Simulation summary

Calculations on atomic nitrogen adsorbed as a layer on Ru(101̄5) (1.35 nm² surface supercell) with rev-vdW-DF2 yield a work function (8.9 per nm²) of 5.83 eV, a mean Bader charge per adsorbate (8.9 per nm²) of -0.82 e, a work function (11.8 per nm²) of 5.92 eV and a mean Bader charge per adsorbate (11.8 per nm²) of -0.80 e.